Simulation summary

With DFT-HSE06, we obtain for Ta2CrCN2 in I4/mmm, #139 a D(E) averaged from about 0.2 eV below to about 0.2 eV above EF of 0.116 states/eV per atom, a spin polarisation in the vicinity of the Fermi level of -15.79 % and a largest atomic spin magnetic moment of 2.849 Bohr magnetons.

Calculations on Ta2Te3 in C2/m, #12 ((001) plane strained biaxially by -1%) with r2SCAN+D3(BJ) yield a D(E) averaged from about 0.2 eV below to about 0.2 eV above EF of 0.366 states/eV per atom, an E(ε) − E(0) of 1.899 meV per atom and an average in-plane stress (σxx + σyy)/2 (tensile > 0) of -1.029 GPa.

With DFT (LDA), we obtain for Ga2Au2Sr in P4/nmm, #129 (external pressure of 3 GPa) a D(E) averaged from about 0.2 eV below to about 0.2 eV above EF of 0.421 states/eV per atom.

Calculations on BaMg2Au2 in I4/mmm (+0.75% uniaxial strain along [001]) with DFT-HSE06 yield a D(E) averaged from about 0.2 eV below to about 0.2 eV above EF of 0.370 states/eV per atom.